{"compound": "IO2F", "space_group": "Cc, #9", "system": "ε_biax = +3% in the (010) plane, all other strains zero", "method": "rVV10", "softest optical mode frequency at q = 0 (negative if unstable) [cm⁻¹]": 75.68}
{"compound": "TiCuAl6", "space_group": "P4/mmm, #123", "method": "DFT-PBEsol", "formation energy [eV/atom]": -0.2}
{"compound": "WSi5C6", "space_group": "P3m1", "method": "DFT (r2SCAN)", "formation energy [eV/atom]": -0.1}
{"compound": "half-Heusler TaRhSn", "system": "+3% isotropic strain within the (001) plane", "method": "PBEsol on HSE06 bands + spin-orbit coupling", "isotropically averaged hole mobility (T = 300 K) [cm²/(V s)]": 102.7, "300 K average hole mobility in the plane of the applied strain [cm²/(V s)]": 86.22, "hole mobility μ⊥ at 300 K (perpendicular to the strain plane) [cm²/(V s)]": 135.7}
{"compound": "Y2In2AlN5", "space_group": "R-3m, #166", "method": "hybrid DFT (HSE06)", "calculated direct band gap [eV]": 2.688}
{"compound": "ScLa2Y", "space_group": "P4/mmm, #123", "method": "optB88-vdW", "calculated energy gap [eV]": 0.0}
{"compound": "Y2Te3", "space_group": "Fddd, #70", "method": "DFT-PBEsol", "V/N [Å³ per atom]": 33}
{"compound": "ZrRuCoGa", "space_group": "F-43m, #216", "method": "HISS", "remark": "doubtful", "calculated energy gap [eV]": 0.6}
{"compound": "Hf2BTe", "space_group": "R-3m, #166", "method": "WC", "calculated energy gap [eV]": 0.0}
{"compound": "zinc-blende BeS", "space_group": "F-43m, #216", "system": "-1% isotropic strain within the (110) plane", "method": "sX-LDA", "V/N [Å³ per atom]": 14}
{"compound": "MnCoZn4", "space_group": "P4/mmm, #123", "method": "vdW-DF2", "magnetic moment per atom [μB/atom]": 0.4}
{"compound": "Be2Hg4TeSe5", "space_group": "Cm, #8", "method": "hybrid DFT (HSE06)", "a-axis length [Å]": 7.229, "b [Å]": 12.36, "c-axis length [Å]": 6.828, "mass density [g cm⁻³]": 7.312, "⟨dNN⟩ [Å]": 2.393, "conventional unit cell angle β [degrees]": 90.61}
{"compound": "SbTe5", "space_group": "P2/m", "system": "+3% biaxial strain in the (001) plane", "method": "HSEsol", "calculated energy gap [eV]": 0.0}
{"compound": "TiMo3B4", "space_group": "Pmm2", "method": "DFT (r2SCAN)", "mass density [g cm⁻³]": 7.658, "⟨dNN⟩ [Å]": 2.082, "a-axis length [Å]": 3.077, "b [Å]": 3.168, "c-axis length [Å]": 8.430, "average nearest-neighbor distance at the 7-coordinate Mo site [Å]": 2.356}
{"compound": "HfSi2", "space_group": "P6_422, #181", "method": "hybrid DFT (HSE06)", "calculated energy gap [eV]": 0.0, "lab value": "HfSi2 (Cmcm): band gap 0 eV (metallic, no gap)"}
{"compound": "ZrNbAs", "space_group": "I4/mmm, #139", "system": "-1.6% isotropic strain within the (001) plane", "method": "DFT-PBEsol", "remark": "doubtful", "energy relative to the unstrained structure [meV atom⁻¹]": 8.756}
{"compound": "CsAuC2", "space_group": "P4_2/mmc, #131", "method": "DFT (r2SCAN)", "remark": "doubtful: two programs disagree under PBEsol", "softest optical mode frequency at q = 0 (negative if unstable) [cm⁻¹]": 18.43}
{"compound": "1T-NbSe2", "space_group": "P-3m1", "system": "+1.8% shear strain between [11-20] and [0001]", "method": "rVV10", "softest optical mode frequency at q = 0 (negative if unstable) [cm⁻¹]": 139.9}
{"compound": "MoW2Rh5", "space_group": "Amm2, #38", "method": "HISS+SOC", "calculated energy gap [eV]": 0.0}
{"compound": "SrIrZn2", "space_group": "R3m, #160", "system": "-3% isotropic strain within the (0001) plane", "method": "hybrid DFT (HSE06)", "remark": "without LO-TO splitting", "top zone-centre optical mode [cm⁻¹]": 257}
{"compound": "Nb2S", "space_group": "P4/nmm, #129", "system": "+2% uniaxial deformation along [110]", "method": "DFT (LDA)", "calculated energy gap [eV]": 0.0}
{"compound": "Ir3CuAl4", "space_group": "P4/mmm, #123", "method": "DFT (r2SCAN)", "mass density [g cm⁻³]": 11.65, "⟨dNN⟩ [Å]": 2.581, "a-axis length [Å]": 4.251, "c-axis length [Å]": 5.902, "average nearest-neighbor distance at the 8-coordinate Ir site [Å]": 2.591}
{"compound": "Rb2AuBr3Cl", "space_group": "Amm2", "method": "r²SCAN+rVV10", "D(E) averaged from about 0.4 eV below to about 0.4 eV above EF [states/eV per atom]": 0.318}
{"compound": "CaZn5Te6", "space_group": "P3m1, #156", "method": "DFT (r2SCAN)", "remark": "without LO-TO splitting", "top zone-centre optical mode [cm⁻¹]": 247}